Calculated properties

| Compound | Space group | Case | Method | Calculated bandgap energy [eV] |
|---|---|---|---|---|
| Cd₃LaZr₂ | P4/mmm | fixed Mg₃LaZr₂ cell | PBEsol | 0.00 |
| Mo₃Fe | Pm-3n | - | HSE06 | 0.00 |